Simulation summary

| compound | symmetry | system | theory | remark | result | experiment |
|---|---|---|---|---|---|---|
| SrAuAg | Pnma | - | PET-OMat-S (machine-learned potential) | - | Hill shear modulus 15.05 GPa; VRH-averaged elastic modulus E 40.75 GPa; Poisson's ratio (Voigt–Reuss–Hill average) 0.354; polycrystalline longitudinal sound velocity 2.807 km s⁻¹; transverse elastic wave velocity in the polycrystal 1.335 km s⁻¹; θ_D from elastic constants 151.5 K | - |
| Zr2V3Mn | R-3m | Hf substituting for Zr, 1 in 8 | AM05 | - | DOS within ~0.4 eV of E_F 1.112 states/eV per atom | - |
| Co4Cu3PtNi6 | P1 | - | MACE-MPA-0 (machine-learned potential) | - | formation enthalpy 0.03 eV/atom | - |
| Ir2Ga9 | Pc | zinc at the gallium position (site 4 of 9), 1 in 36 | HSE03 | - | DOS within ~0.4 eV of E_F 0.185 states/eV per atom | - |
| Ag2SnSeTe2 | Cmc21 | - | HSE06 | - | formation enthalpy -0.24 eV/atom | - |
| ScOsGe | P-62m | neutral interstitial hydrogen atom, 27-atom cell, from the pure elements | PBEsol | - | formation energy E_f 0.03 eV | - |
| MnPt2Pd6 | C2/m | - | PBEsol | not the ground state | DOS within ~0.4 eV of E_F 1.269 states/eV per atom; degree of spin polarisation around E_F 14.90 %; max. atomic spin moment m_s 3.782 μB | - |
| CaSnS2 | P4/mmm | - | HSE06 | - | computed energy band gap 0.00 eV | - |
| Au2CuIn (100) surface | I4/mmm | 4.2 Å film | BEEF-vdW | doubtful: it includes the strain energy of another functional's geometry | surface energy per unit area 0.60 J m⁻² | - |
| wurtzite InN | P63mc | ruthenium at the indium position, 1 in 24 | HSE06 | - | computed largest gap near E_F 0.771 eV; computed energy gap between occupied and unoccupied states 0.000 eV | undoped InN (P63mc): band gap 0.67 eV (direct) |
| Sc4TiO4Se4 (100) surface | C2/m | 13.1 Å film | HSE12s | doubtful | electron affinity χ 3.81 eV | - |
| MgBeSn2P4 | I-4 | - | mBEEF | - | volume 22.3 Å³ per atom | - |